First-principles data

stibnite Sb2S3 [Pnma], interstitial Ag
functional: HSE
dNN(Ag–S) at q = +3: 2.45 Å
dNN(Ag–S) at q = +1: 2.39 Å
dNN(Ag–S) at q = -1: 2.50 Å